When BInSb$_{2}$ (space group P3m1) (+1.6% biaxial strain in the (11-20) plane, other dimensions held) is calculated with MACE-MPA-0 (machine-learned potential), the total energy per atom referenced to zero strain is 5.399 meV per atom and the ⟨σ$_{∥}$⟩ (tension positive) is 1.989 GPa.
We ran DFT (LDA) on Ba2ZrTiO6 (space group Amm2) (+3.38% shear strain between [010] and [100]) and found that its total energy per atom referenced to zero strain is 4.907 meV per atom and its shear component of the stress tensor is 3.426 GPa.
We ran RPBE on ZB AsGa (+3% uniaxial strain along [110]) and found that its total energy per atom referenced to zero strain is 7.835 meV per atom and its uniaxial tensile stress (negative in compression) is 2.654 GPa.
When the gallium aluminum antimonide Ga$_{6}$AlSb$_{7}$ (space group Imm2) (-0.5% biaxial strain in the (001) plane) is calculated with DFT-PBEsol, the total energy per atom referenced to zero strain is 0.434 meV per atom and the ⟨σ$_{∥}$⟩ (tension positive) is -0.430 GPa.